Computed values

Crystal  System  Functional  Remark  Result
clean Mo(110)  surface Mo atom (bonded to 10 Mo, and to N of the adsorbate; level with the adsorbate-free surface's top heavy atom; one of 2 alike) beside intact adsorbed NO, coverage 0.89 per nm²  RPBE ΔSCF on r2SCAN+rVV10 geometries  -  BE(Mo 3d5/2) relative to the Fermi edge with single-line experimental calibration 227.75 eV; Mo 3d5/2 relative binding energy (substrate line set to zero) -0.15 eV
a-Al$_{2}$O$_{3}$ with Mo(110) top and bottom electrodes  Mo atom (bonded to 3 Al at 2.63 to 3.09 Å and 10 Mo at 2.68 to 3.23 Å; in the electrode's outer plane) in a stack  LAK ΔSCF on r2SCAN geometries  atoms' shifts narrowly missed their lab check; one small model of the interface; the stack has a lower, rebuilt form  Mo 3d5/2 XPS peak position in binding energy (E$_{F}$ = 0, calibrated to one measured peak) 227.98 eV; Mo 3d core-level shift (CLS) with respect to the mean line inside the electrode -0.15 eV